Calculated properties

When an oxygen–yttrium defect pair (Oᵢ–Y_La) in hexagonal lanthanum oxide (P3̄m1) (charge -1, spin 1/2, about Cs symmetry, nucleus: La with 8 O at 2.37 to 3.21 Å, 2.39 Å from the atom with the most spin, mean of 2 alike) is calculated with DD-PBE0 on HSE06 geometries (remark: this charge is never the stable one; the isotropic part lacks core polarization), the A_iso(¹³⁹La) is -17.0 MHz and the axial component T of the ¹³⁹La A-tensor (A∥ = a_iso + 2T) is -1.16 MHz.